r2SCAN gives V_O in a Ti3AlC(001)/m-HfO2(001)/Ti3AlC(001) stack (in monoclinic HfO2, 4.3 Å from the outermost electrode layer at interface 2, site with 4 Hf nearest neighbours, areal density 7.5×10¹³ cm⁻²) (remark: one site in one model; only its sign was checked against measurements) a shift of the electron barrier (positive if the effective work function rises) of 0.00 eV.